{"compound": "Al2Sc", "space_group": "Fd-3m", "system": "nitrogen–vacancy complex (N(i)–V(Sc))", "method": "RPBE", "remark": "not checked against measurements; only metastable, as the same atoms are lower as a pair", "formation energy relative to that of N's most stable site (extreme Al-rich limit, where a native defect costs no energy) [eV]": 1.04, "formation energy relative to that of N's most stable site (extreme Sc-rich limit, where a native defect costs no energy) [eV]": 2.89, "formation energy relative to that of N's most stable site (chemical potentials midway between their two extremes) [eV]": 1.96}
{"compound": "Al6Re", "space_group": "Cmcm", "system": "interstitial N next to a vacancy of Al, vacancy on the 8e Al site, in a hole beside the vacant site", "method": "PBEsol", "remark": "not checked against measurements", "formation energy relative to that of N's most stable site (extreme Al-rich limit, where a native defect costs no energy) [eV]": 2.36, "formation energy relative to that of N's most stable site (extreme Re-rich limit, where a native defect costs no energy) [eV]": 1.81, "formation energy relative to that of N's most stable site (chemical potentials midway between their two extremes) [eV]": 2.03}